C15 CaIr2 | r²SCAN | mean energy of a set of vacancies 1.87 eV
intermetallic Zr6Cu16Al7 [Fm-3m] | r²SCAN | mean energy of a set of vacancies 1.84 eV